We ran DFT (r2SCAN) on the Si_Hf substitutional defect in the TiN(001)/m-HfO$_2$(010)/TiN(001) heterostructure with 3.7 O/nm² in excess (6-fold O-coordinated site in m-HfO$_2$, 3.6 Å from the electrode's outermost plane at interface 1, 9.4×10¹³ cm⁻²) (remark: one site in one model) and found that its number of Bader electrons that the electrode gains from the defect is 0.09, its length of the Si atom's shortest bond, to O is 1.61 Å and its Bader charge of the Si atom is 3.31 e.